Calculations on vacancy-mediated Ga diffusion in molybdenum monophosphide (MoP) (space group P-6m2) (occupying the Mo lattice site, associated with a missing Mo atom) with DFT-r2SCAN (remark: a structure wasn't relaxed in its final electronic state) yield a Bader charge of Ga (in the lowest state) of 0.77 e, a magnetic moment of Ga (in the lowest state) of 0 μB, a relaxation volume (in the lowest state) of 5.6 Å³, a shortest Ga-P distance (in the lowest state) of 2.24 Å and a shortest Ga-Mo distance (in the lowest state) of 2.49 Å.
With DFT-r2SCAN, we obtain for Ru_Ga in zinc-blende gallium monophosphide (space group F-43m) (charge +1, atom: Ga with 4 P at 2.35 to 2.41 Å, 3.8 Å from the defect) a Bader charge of Ga (ground state) of 0.78 e and a change in the Bader charge of Ga (from the perfect crystal) of -0.02 e.
Calculations on a Ga atom (bonded to Cl, and to Ti of the surface) of intact adsorbed GaCl3 on clean TiN(100) (surface coverage 0.86 nm⁻²) with r²SCAN on r²SCAN+rVV10 geometries (remark: partly dissociated, with a bond stretched by over 18%; at best metastable, as a reacted form is lower) yield a Bader charge of Ga (ground state) of 0.69 e, a Bader charge of Ga (with the core hole, counting its charge) of 0.88 e and an adsorbate's gain of Bader electrons with the core hole (which overstates the charge transfer) of 0.75.
Calculations on the (S_O–N_O) defect complex in beta-gallium sesquioxide (q = -1, 4-fold and 3-fold coordinated O sites, host O–Ga bond lengths 1.87–2.07 Å and 1.84–1.94 Å, respectively) with DFT-r2SCAN yield a Bader charge of Ga (mean over 2 atoms 1.6 Å from the defect's centre) of 1.85 e, a Bader charge of O (mean over 2 atoms 2.4 Å from the defect's centre) of -1.31 e, a Bader charge of Ga (one atom 2.5 Å from the defect's centre) of 1.93 e, a Bader charge of O (one atom 2.8 Å from the defect's centre) of -1.30 e, a Bader charge of Ga (one atom 3.2 Å from the defect's centre) of 1.82 e and a Bader charge of Ga (one atom 3.3 Å from the defect's centre, the lower in value of 2 sorts there) of 1.76 e.